Q: What does DFT (PBEsol) give for Ni2AuSn [Cmcm] (-1.2% biaxial strain in the (001) plane)?
A: The DOS within ~0.2 eV of E<sub>F</sub> is 0.523 states/eV per atom, the E(ε) − E(0) is 3.357 meV per atom and the average in-plane stress (σ<sub>xx</sub> + σ<sub>yy</sub>)/2 (tensile > 0) is -3.009 GPa.

Q: What does DFT (PBEsol) give for orthorhombic ZrHfN<sub>2</sub> [Pmmn]?
A: The DOS within ~0.2 eV of E<sub>F</sub> is 0.240 states/eV per atom.